With r²SCAN+rVV10, we obtain for Ge2Sb2S5 in P-3m1, #164 a density of 4.44 g/cm³, an energy above competing phases of 141 meV/atom, a cohesive energy of 3.42 eV/atom and a states at Fermi level of 0.12 per eV per atom.